First-principles data

Pt5PbGe (space group P4/mmm) was studied in HSE06, where its calculated band-gap energy equals 0.00 eV.
KSc$_2$I$_6$ (space group P$\bar{3}$1m) was studied in rSCAN (remark: doubtful: it includes the strain energy of another functional's geometry), where its enthalpy of formation equals -1.57 eV/atom.
PdFe$_8$Pt$_3$ (space group P2/m) was studied in PBEsol, where its enthalpy of formation equals -0.05 eV/atom.
Within rev-vdW-DF2, YRu2Hg3 (space group P6/mmm) is found to have an electronic DOS in a window of about ±0.2 eV centered on the Fermi energy of 0.988 states/eV per atom, a near-E$_F$ spin polarization of -7.35 % and a largest single-site spin moment (m$_{max}$) of 0.757 Bohr magnetons.
La$_2$FeAlO$_6$ (space group C2/m) was studied in r2SCAN (remark: doubtful), where its hole effective mass (harmonic mean over directions) equals 1.704 mₑ.
Within MS2, Cd$_5$Sn$_3$ (space group P4/mmm) (remark: doubtful: it includes the strain energy of another functional's geometry) is found to have an enthalpy of formation of 0.04 eV/atom.
Within PBEsol, CrCo$_8$ (space group I4/mmm) (remark: doubtful) is found to have a cell volume per atom of 10.4 Å^3/atom.
Co$_2$PtSiO$_4$ (space group Fmm2) was studied in PBEsol (remark: doubtful: it relaxed to a cell whose proportions differ from the given one's by over 8%), where its enthalpy of formation equals -0.98 eV/atom.
Within HSE06+D3(BJ), α-Bi$_2$SeO$_5$ (space group Aem2) ((010) in-plane biaxial strain of +3%) is found to have a calculated E$_g$^dir of 4.399 eV.
Within rev-vdW-DF2, LiMgBi (space group Cmcm) is found to have an electronic DOS in a window of about ±0.2 eV centered on the Fermi energy of 0.445 states/eV per atom.
Nb$_3$W$_2$Mo$_2$ (space group R$\bar{3}$m) was studied in r2SCAN+rVV10, where its electronic DOS in a window of about ±0.2 eV centered on the Fermi energy equals 0.502 states/eV per atom.
NiCo$_3$ (space group P4/mmm) was studied in LDA, where its calculated band-gap energy equals 0.00 eV.
Heusler FeCo$_2$Ge ((110) in-plane biaxial strain of -1%) was studied in SOGGA (remark: doubtful: the average over energy may be far from the value at the Fermi level itself, and can even change the other way), where its electronic DOS in a window of about ±0.2 eV centered on the Fermi energy equals 1.205 states/eV per atom.
FeRhPt$_4$ (space group Amm2) was studied in PBEsol, where its enthalpy of formation equals -0.06 eV/atom.
Within MACE-MPA-0 (machine-learned potential), MnFeCo$_3$Pd$_3$ (space group P4mm) (remark: without LO-TO splitting) is found to have a highest phonon wavenumber at q = 0 (without LO–TO splitting) of 226 cm-1.
SrPdAs (space group P$\bar{6}$m2) (in the unit cell of BaPdAs) was studied in sX-LDA, where its calculated band-gap energy equals 0.00 eV.